Simulation summary

compound & space group & method & calculated band gap E$_g$ [eV] \\
\hline
Rb$_2$CdSnTe$_4$ & I$\bar{4}$2m & rMGGAC & 1.77 \\